Calculated properties

Within RPBE-D3(0) on r²SCAN+rVV10 geometries, one CH<sub>4</sub> molecule on free-standing monolayer h-BN with a 13-atom hole of the three rings about one B, singly H-terminated at all 9 rim atoms (remark: r2SCAN+rVV10 missed its lab check on the few such cases measured; partly strain, at r2SCAN+rVV10's lattice constant) is found to have a barrier to pass through the sheet from its deepest physisorption well of 0.045 eV.